r2SCAN+rVV10 run on Y2GeI2 (No. 166) finished: mean atomic volume = 32.5 Å^3/atom
DFT (PBEsol) run on GaAl2N3 (P3m1) finished: mean atomic volume = 10.8 Å^3/atom
DFT (r2SCAN) run on ordered In0.5Al0.5N (No. 156) finished: mean atomic volume = 12.9 Å^3/atom
DFT (PBE) run on ordered Al0.5Ga0.5Sb (No. 115) finished: mean atomic volume = 30.1 Å^3/atom
MACE-MPA-0 (machine-learned potential) run on ordered Cd0.25Zn0.75O (No. 6) finished: mean atomic volume = 13.4 Å^3/atom
DFT (r2SCAN) run on ordered Cd0.5Zn0.5Se (No. 160) finished: mean atomic volume = 25.7 Å^3/atom
PET-MAD-S 1.6 (machine-learned potential) run on Na2VBiO6 (No. 146) finished: mean atomic volume = 12.7 Å^3/atom
MACE-MPA-0 (machine-learned potential) run on MgHf2O5 (No. 63) finished: mean atomic volume = 13.6 Å^3/atom
GFN1-xTB (tight binding) run on CSi3 (No. 156) finished: mean atomic volume = 16.3 Å^3/atom
PET-OMat-S (machine-learned potential) run on Ni2Cu3 (No. 166) finished: mean atomic volume = 11.3 Å^3/atom
SevenNet-l3i5 (machine-learned potential) run on LiHF2 (No. 166) finished: mean atomic volume = 8.9 Å^3/atom
DFT (PBE) run on ordered Sn0.25Si0.75 (No. 42) finished: mean atomic volume = 25.2 Å^3/atom